gas-phase dissociation MeSO3H → CH3SO3 + H, parent molecule: methanesulfonic acid by ωB97M-V//ωB97X-D3(BJ) (remark: not checked against measurements) -> bond dissociation energy at 0 K 4.61 eV
hydroxylated (-111) surface of monoclinic ZrO2, with 4.5 bridging OH groups per nm², reaction C6H11O* + H2 → C6H12O + H* at a full inhibitor layer of 3-hexyne (bound by hexyne + H* → C6H11*; 3.0 per nm²), 1.33 nm² cell, gas at 10 Pa by transition-state theory on HSE06-D3(BJ)//r²SCAN+rVV10 (remark: r2SCAN+rVV10 missed its lab check on layers' densities and losses; a higher saddle may lie on the way) -> log10 of the net rate per site in s⁻¹, ignoring competing reactions (150 °C) -15.8, log10 of the net rate per site in s⁻¹, ignoring competing reactions (250 °C) -11.2, log10 of the net rate per site in s⁻¹, ignoring competing reactions (350 °C) -8.3, log10 of the net rate per site in s⁻¹, ignoring competing reactions (450 °C) -6.7
one Sn atom on a substrate-free 1T-TiS2 single layer with an isolated S vacancy in the upper atomic plane of S, where it lands from below by r²SCAN+rVV10 (remark: this method missed its lab check) -> height above the sheet's mid-plane -3.12 Å
the aqueous cleavage of the Si-Ge bond of Si(GeH3)2(OH)-GeH3 (a cluster model of SiGe) by HF2⁻, 3 further explicit waters, etchant at 1 mol/L, associative path by ωB97M-V/C-PCM//B3LYP-D4 (remark: this method missed its lab check) -> Gibbs energy of the product complex relative to the separated reactants (25 °C) -54.6 kJ/mol
Heusler AlZrCu2, (001) top surface, current along [110], single crystal with fully diffuse surfaces by r²SCAN + a Boltzmann size-effect model (remark: not checked against measurements; its bulk resistivity comes from a calculation that missed its lab check) -> thin-film resistivity at 295 K (5 nm thick) 25.8 μΩ cm, thin-film resistivity at 295 K (10 nm thick) 21.5 μΩ cm, thin-film resistivity at 295 K (20 nm thick) 19.1 μΩ cm
V_Si near the interface of Si0.75Ge0.25 grown pseudomorphically on Si(001), 3.4 Å into the Si0.75Ge0.25 from interface 1, at a site bonded to 4 Si by HSE06 (remark: one site in one model; a metastable level; a nearby site is lower; a lower state of another sort isn't counted; this method missed its lab check) -> transition level above valence band of Si (-1/-2) 0.42 eV, transition level below conduction band of Si (-1/-2) 0.71 eV
OH-terminated disordered RuO2 layer on Ru(0001) at 3.8 OH/nm², modelling native ruthenium oxide, MoCl5 adsorbed, 1.57 nm² cell by rev-vdW-DF2//r²SCAN+rVV10 (remark: not checked against measurements; includes a change of the surface's moments; includes a rearrangement of the surface; its electronic state is in doubt; one patch of a glass that a learned potential made) -> molecular adsorption energy (negative if bound) -2.16 eV
CH3C(O)2CHC(CH3)O on the (111) surface of molybdenum by rev-vdW-DF2 (remark: this method missed its lab check) -> formation energy (against CH4(g), H2O(g) and H2(g)) 1.68 eV